With r2SCAN+rVV10, we obtain for the band of the antisymmetric N-C stretch of CH3 bonded to N (mixed with the rock of CH3 bonded to N; the higher in wavenumber of 2 such; one mode per cell) at the reacting site after the step SiMe3(NMe2) → SiMe3* + NMe2* on clean Rh(111) (cell covering 1.0 square nanometres) (remark: not checked against measurements; the product may have lower forms) an IIR per cell (E ⊥ surface) of 0.0 km/mol.

With r2SCAN with semicore states, we obtain for an O atom (bonded to 3 In at 2.09 to 2.23 Å) in amorphous In-Ga-Zn oxide (In:Ga:Zn = 5:1:6) (defect-free, quenched sample 6) (remark: such values missed their lab check; a learned potential made the glass) a NQCC C_Q for ¹⁷O of 4.59 MHz.

Calculations on gaseous GaF2(OH) (name: difluoro(hydroxo)gallium) with binary-encounter-Bethe (BEB) theory on G0W0 levels//ωB97X-D3(BJ) (remark: this method missed its lab check) yield a maximum total electron ionization cross section σ_max of 7.01 Å².

Calculations on the aqueous oxidation of the Si-Si bond of SiH3-SiH3 (a cluster model of silicon) by H2O2 with H3O⁺ (microsolvated by 3 additional waters, 1 M etchant with its components preassociated, oxidation in a single step) with ωB97M-V/SMD//B3LYP-D4 (remark: this method missed its lab check) yield a gas-phase electronic contribution to the activation free energy at 25 °C of 118.2 kJ/mol, a continuum solvation contribution to the Gibbs energy of activation at 25 °C of -35.0 kJ/mol, a ΔZPE‡ at 25 °C of 1.5 kJ/mol, a thermal enthalpy component of the free energy barrier at 25 °C of -1.1 kJ/mol and a −TΔS contribution to ΔG‡ at 25 °C of 49.0 kJ/mol.

With r2SCAN+rVV10 on rescaled rev-vdW-DF2 geometries, we obtain for a layer of atomic H on the (100) facet of Mo (10.1 at./nm² of H) (remark: the same calculation in rev-vdW-DF2 missed its lab check on pure metals) an average H binding energy per atom relative to gas-phase ½ H₂, negative when exothermic of -0.68 eV.

Calculations on a free-standing (010) slab of polar orthorhombic (Pca21) HfO₂ with 2 cation layers (polar axis: c, adsorbed H₂O: 2 per face, cell area: 26 Å²) with HSE06 on r2SCAN+rVV10 geometries (remark: not checked against measurements; the bare film is only metastable; sensitive to the arrangement of H) yield an IE shift vs. bare film (from bulk Ev, avg. of both faces) of -0.47 eV.

With PBE0-D3(BJ) on r2SCAN+rVV10 geometries, we obtain for the reaction Ge-Se + CH3OH → Ge-OCH3 + H-Se of one molecule with one Ge-Se bond in GeSe (amorphous) (at one Ge–Se bond taken as typical, 2.42 Å long and at 93° to the leaving atom's other bond, attacked Ge coordinated to 3 Se and 1 Ge, leaving Se to 2 Ge) (remark: barely checked against measurements; a learned potential made the glass; probably about 0.2 eV too low, to judge by coupled cluster on molecules; leaves out any barrier to the bond's final parting; a higher saddle may lie on the way) a saddle-point energy (isolated molecule + pristine glass taken as zero) of 2.68 eV and an activation barrier ΔE‡ referenced to the molecule's most stable precursor state at the bond of 1.65 eV.

Calculations on Li on Bi's site in BiSbTe3 (P2/m) (an ordered alloy, in the growth that favours it most, with chemical potentials relative to the elements of -1.77 eV for Li and -0.67 eV for Bi) with r2SCAN+rVV10 with HSE06 band edges (remark: an unsure finite-size correction; not checked against measurements) yield a formation energy (charge -2, Fermi level at VBM) of 0.57 eV and a formation energy with the Fermi level at midgap of -0.04 eV.

Calculations on two H trapped at one O vacancy in amorphous In–Ga–O with an In:Ga cation ratio of 1:2 (averaged across sites) with HSE06 (relaxed in HSE06) + transition-state theory with r2SCAN prefactors (remark: a learned potential made the glass; not checked against measurements; only 4 of 8 sites gave a value; a larger cell would probably lower r2SCAN's barrier at some sites) yield a log10 of the lowest-barrier hop rate per second, two H on metals → H₂, charge 0, 100 °C of -7.7, a log10 of the lowest-barrier hop rate per second, two H on metals → H₂, charge 0, 250 °C of -1.6 and a log10 of the lowest-barrier hop rate per second, two H on metals → H₂, charge 0, 400 °C of 1.8.

With HISS, we obtain for a-InGaZnO (In:Ga:Zn = 2:2:1) with one O atom replaced by F (for EF at the conduction band minimum and ½F₂ and ½O₂ reservoirs, at the oxygen site formerly bound to indium at 2.05, 2.13 and 2.16 Å) (remark: a learned potential made the glass; not checked against measurements; one site in one model; includes a lasting rearrangement of the glass) an E_form, charge state -1 of -0.63 eV.

Calculations on a carbon-for-nitrogen substitution (C_N) in h-BN (total magnetization (μB): 1 for q = 0, 0 for q = -1) with HSE06 hybrid DFT (remark: such barriers missed their lab check, and real ones can be far lower) yield a Marcus activation energy for hole capture by the defect in charge state -1 of 2.41 eV.

Calculations on W(CO)₆ on unpassivated, bare Cu(100) (non-dissociative adsorption, θ = 0.99 nm⁻²) with vdW-DF2 (remark: the same calculation in r2SCAN+rVV10 missed its lab check; at best metastable, as a reacted form is lower in r2SCAN+rVV10) yield a binding energy to the surface (negative if bound) of -0.34 eV.

Calculations on the reaction AlH(CH3)2* → AlH(CH3)* + CH3* on Al-terminated γ-TiAl(110) precovered with 3.7 CH3CH(CH3)O per nm² (1.37 nm² of surface per periodic cell) with harmonic transition-state theory on r2SCAN+rVV10//rev-vdW-DF2 (remark: the same calculation in rev-vdW-DF2 missed its lab check on clean surfaces' barriers; the layer rearranges into a higher form than its reference, and a lower one may exist; the search may have missed a lower arrangement of the layer; the barrier may be far too high, as the top wasn't joined to the reactant; no saddle, as the path falls straight to the products; the slab's lower magnetic state isn't used; further bonds break past the saddle) yield a log10 of the reverse rate constant in s⁻¹ at 300 °C, per site at unit coverages of -0.6.

With rev-vdW-DF2, we obtain for a 5-atom bismuth cluster on the bare (0001) face of β-Si₃N₄ (most favorable adsorption geometry found, cluster unreacted with the surface) (remark: the same calculation in r2SCAN+rVV10 missed its lab check; the surface is metastable, as it has a lower form) an Eb = [n E_adatom/slab − E_cluster/slab − (n − 1) E_slab]/n of 0.62 eV, an energy to remove one atom from the cluster as an isolated adatom of 0.10 eV, a binding energy per atom relative to free atoms (positive = bound) of 3.67 eV and a ΔE of fission into supported clusters of size 3 and 2 of -0.16 eV.

With rev-vdW-DF2 with HSE06 band edges, we obtain for an interstitial palladium atom (Pdᵢ) in cubic AlP (μi = μi(pure element) for every species) (remark: a lower state may be missing; not checked against measurements) a formation energy with the Fermi level at midgap of 0.79 eV and a stable charge state q at midgap EF of 0.00 e.

With r2SCAN-D4/SMD//B3LYP-D4, we obtain for the aqueous cleavage of the Si-N bond of SiF3-N(CH3)2 (a cluster model of SiCN) by acid hydrolysis with H3O⁺ (3 further explicit waters, etchant at 1 mol/L, an alternative to the lowest path found, associative path) (remark: this method missed its lab check; ωB97M-V's Si-N barriers are far below those from measured etch rates) an effective activation Gibbs energy at 25 °C (maximum rise above the lowest preceding minimum, reactants included) of 56.8 kJ/mol.

With rev-vdW-DF2, we obtain for the band of the Al-C stretch of CH3 bonded to Al and Ru (mixed with the symmetric Ru-O stretch of O bonded to Al and three Ru; Al-C stretch of CH3 bonded to Al; the lower in wavenumber of 2 such; one mode per cell) at the reacting site after the step AlMe3 → AlMe2* + Me* on Ru(0001), with a quarter layer of O in hcp hollows (2×2) (1.0 nm² cell) (remark: not checked against measurements; the product may have lower forms) an IIR per cell (E ⊥ surface) of 14 km/mol.

With r2SCAN meta-GGA, we obtain for a germanium-for-gallium substitution complexed with a calcium-for-gallium substitution (Ge_Ga–Ca_Ga) in monoclinic Ga₂O₃ (0 charge state, on two gallium sites, the first with 6 oxygen neighbors at 1.94–2.07 Å, the second with 4 at 1.84–1.87 Å) a Bader charge of one O atom 1.0 Å from the defect center of -1.32 e, a Bader charge of one O atom 2.3 Å from the defect center of -1.29 e, a Bader charge of one O atom 2.4 Å from the defect center of -1.32 e, a Bader charge of one O atom 2.5 Å from the defect center of -1.32 e, a partial charge q from Bader analysis of one Ga atom 2.8 Å away from the defect center, the lower in signed value of 2 types there of 1.92 e and a q_Bader(Ga) for one atom 2.8 Å from the defect center (higher of 2 distinct values at this distance) of 2.00 e.

With r2SCAN meta-GGA, we obtain for a carbon-for-oxygen substitution complexed with an aluminum-for-zirconium substitution (C_O–Al_Zr) in m-ZrO₂ (charge +1, at a 3-fold site of O, C1 symmetry, atom: the defect's C, with 2 O, 1 Al and 1 Zr as neighbours) an on-site force constant along the stiffest axis (all other atoms fixed) of 33.2 eV/Å², an on-site force constant along the intermediate principal axis (all other atoms fixed) of 19.2 eV/Å² and a lowest eigenvalue of the single-atom Hessian (all other atoms frozen) of 12.8 eV/Å².

Calculations on an In vacancy near the Al₂O₃/cation-terminated In₀.₅Ga₀.₅As(001) interface (in In₀.₅Ga₀.₅As, 0.3 Å from Al₂O₃/In₀.₅Ga₀.₅As interface 2, lower cation-terminated In₀.₅Ga₀.₅As(001) face, site coordinated by 2 As and 3 O) with r2SCAN meta-GGA (remark: one site in one model; one charge is only metastable; includes a wider rearrangement of the stack; not converged with the cell's size; the same calculation in HSE06 missed its lab check) yield a Fermi level position above the In₀.₅Ga₀.₅As VBM where the stable charge state changes between -1 and -2 of 1.05 eV and a Fermi level position above the In₀.₅Ga₀.₅As VBM where the stable charge state changes between -1 and -3 of 0.81 eV.

With r2SCAN ΔSCF, we obtain for a scandium-for-hafnium substitution complexed with a scandium-for-hafnium substitution (Sc_Hf–Sc_Hf) in ordered Hf₀.₅Zr₀.₅O₂ (#7) (polar orthorhombic phase, Hf and Zr in alternate (001) planes, charge 0, atom: O with 1 O at 1.49 Å, 2 Sc at 2.19 to 2.26 Å and 1 Zr at 2.36 Å, 2.2 Å from the defect) (remark: such values missed their lab check) an O 1s core-level shift relative to the same site in the perfect crystal of 2.56 eV, an O 1s core-level shift with respect to the site-averaged pristine bulk value of 2.34 eV, an O 1s BE shift due to initial-state effects, relative to the same lattice site in the pristine bulk of 2.52 eV and a screening contribution to the O 1s binding-energy shift with respect to the corresponding site in the pristine crystal of 0.04 eV.

With r2SCAN with half a core hole, we obtain for an O atom (neighbours Ga at 1.86 Å (which has 5 O), Ga at 1.89 Å (3 O), In at 2.11 Å (5 O); 2.44 Å from the defect) at an O vacancy (charge 0; the missing O was bonded to 3 Ga; nearest metals Ga at 1.4 Å, Ga at 1.6 Å, Ga at 2.8 Å, Ga at 3.2 Å and Ga at 3.4 Å) in amorphous In-Ga oxide (In:Ga = 1:5) (remark: such values missed their lab check; a learned potential made the glass) an oxygen K-edge absorption threshold shift ΔE relative to the same atom in the absence of the defect of 0.06 eV and an O K-edge XAS centroid shift vs. the same atom in the defect-free structure of -0.33 eV.

Calculations on perovskite BaTiO3 with 4 Sr for Ba and 4 Zr for Ti in 8 formula units (one quasi-random cell, stress-free, space group P1, pseudocubic axes a ≤ b ≤ c) with DFT (PBEsol) (remark: the same calculation in r2SCAN+rVV10 missed its lab check; the cell is polar, so this may be a frozen ferroelectric's response) yield a frequency of the a-polarised soft phonon of 58 cm⁻¹, a frequency of the soft mode polarized along b of 108 cm⁻¹, a soft-mode frequency (E ∥ c) of 67 cm⁻¹, a Δε_soft/ε_ion along a of 0.23, a soft-mode fraction of the ionic dielectric constant along b of 0.17 and a soft-mode fraction of the ionic dielectric constant along c of 0.15.

Calculations on the short-circuited W(110)/Pca2_1-HfO₂(001)/W(110) heterostructure (8 cation planes thick, bcc W strained to fit the film, abrupt single-domain model, polarization counted from cubic fluorite, with 1 O added for each outermost cation at its top interface) with LDA on r2SCAN+rVV10 geometries (remark: not checked against measurements) yield a ΔΦBn (mean of top and bottom interfaces, up minus down polarization) of -0.38 eV and a Eup − E_down per unit area of -0.02 J m-2.

Calculations on IrCl₃ adsorbed on an IrSi(011) slab (axes b < a < c), Si-terminated and precovered with 7.6 Cl per nm² (1.57 nm² of surface per periodic cell) with rev-vdW-DF2 (remark: the layer rearranges into a higher form than its reference, and a lower one may exist; an adsorbed state may be short-lived) yield a shortest Ir–Si bond length between adsorbate and surface of 2.33 Å, a shortest Ir-Ir bond length at the adsorbate/surface interface of 2.81 Å, a shortest Cl–Ir bond length between adsorbate and surface of 2.55 Å and a longest iridium-chlorine bond length in the adsorbate of 2.40 Å.

With rev-vdW-DF2, we obtain for the reaction Ni(dmap)2* → Ni(CH3N(CH3)CH2C(CH3)O)(dmap)* + H* on Al/Ni-terminated NiAl(110) precovered with 1.8 dmap per nm² (1.64 nm² cell, dmap: 1-dimethylamino-2-propoxide) (remark: this method missed its lab check on clean surfaces' barriers; the barrier may be too high, as the path starts above the reactants' lowest state; the layer rearranges into a higher form than its reference, and a lower one may exist; the search may have missed a lower arrangement of the layer; it binds differently on the clean surface) an ETS(covered) − ETS(clean), both relative to the gas phase of 1.53 eV.

With r2SCAN meta-GGA, we obtain for an O atom (bonded to 4 In; 3.52 Å from the defect) at an O vacancy (charge 0; the missing O was bonded to 4 In; nearest metals In at 1.8 Å, In at 1.9 Å, In at 2.2 Å, In at 2.9 Å and In at 3.5 Å) in a-In₂O₃ (remark: such values missed their lab check; a learned potential made the glass; it may ionize in a larger cell) a NQCC C_Q for ¹⁷O of 2.73 MHz and an EFG asymmetry parameter η of 0.58.

Calculations on the recoil ejection of H from the surface of hydrogen-terminated Si₀.₅Ge₀.₅ (100)-(2×1) with singly capped dimer atoms, modified by adding 2.4 × 10¹⁴ cm⁻² of HF (individual trajectory of hydrogen recoiling perpendicularly outward from 1.66 Å below the slab's highest atom, initial kinetic energy 3.349 eV, 1 H–Ge bond to the surface, 0 K, 1.22 nm² cell) with r2SCAN molecular dynamics yield a kinetic energy of the hydrogen atom's motion normal to the surface at 2.25 fs into the trajectory of 2.32 eV, a kinetic energy of the hydrogen atom's motion normal to the surface at 5.24 fs into the trajectory of 1.01 eV, a kinetic energy of the hydrogen atom's motion normal to the surface at 9.71 fs into the trajectory of 0.45 eV, a kinetic energy of the hydrogen atom's motion normal to the surface at 16.05 fs into the trajectory of 0.22 eV and a kinetic energy of the hydrogen atom's motion normal to the surface at 24.2 fs into the trajectory of 0.14 eV.

Calculations on the ligand-exchange pathway from Hf(CH₃O)₄ + AlCl₃ to Hf(CH₃O)₃Cl + Al(CH₃O)Cl₂ in the gas phase with ωB97X-D3(BJ) yield a Hf–O bond distance (reacting bond, first reactant) of 1.93 Å, a MBO of the reacting Hf–O bond in reactant 1 of 0.98, a net charge on the Hf atom in reactant 1 by Hirshfeld partitioning of 0.88 e, a length of the reacting Al–Cl bond in the second reactant of 2.07 Å, a MBO of the reacting Al–Cl bond in reactant 2 of 1.27 and a charge on the aluminum centre in the second reactant by Hirshfeld partitioning of 0.54 e.

Calculations on 4H-SiC (space group P6₃mc) in which Cd replaces 6.25% of the Si atoms (3.0×10²¹ cm⁻³) (neutral dopant in a periodic supercell, hexagonal site with 4 C neighbors, undoped r2SCAN lattice parameters, 3m site symmetry, without SOC) with r2SCAN meta-GGA (remark: not checked against measurements; another form is close in energy, and other methods may prefer it; the valence band edge is ill-defined) yield a calculated lowest minority-spin in-gap impurity band centre, E − E_VBM of 0.35 eV, a calculated low-energy edge of the first minority-channel impurity band in the forbidden gap, referenced to the valence band edge of 0.01 eV, a calculated upper edge of the lowest minority-spin in-gap impurity band above the VBM of 1.14 eV, an occupied fraction of the lowest minority-spin defect band inside the band gap of 79 %, a Cd contribution to the lowest impurity band within the band gap, minority-spin channel of 21 % and a proportion of the lowest in-gap impurity band localised on the neighbours of Cd (minority spin) of 45 %.

Calculations on interstitial O at the B core of the 90° Shockley partial in BAs (F-43m) (Burgers vector 1/6⟨112⟩, line along ⟨110⟩, glide plane (111), core structure: glide set, with the double-period reconstruction, one defect per 13.5 Å of line) with dielectric-dependent r2SCAN hybrid on r2SCAN geometries (remark: the same calculation in r2SCAN missed its lab check in Si) yield a binding energy to the dislocation in charge state 0 (positive = attractive) of 2.38 eV.

Calculations on an antiparallel bilayer of CdI₂-structured ZnCl₂ translating from AbC AcB to AbC BaC stacking (stacking listed bottom to top, anions in uppercase) with r2SCAN+rVV10 yield a fixed lattice constant (a = a_monolayer) of 3.526 Å.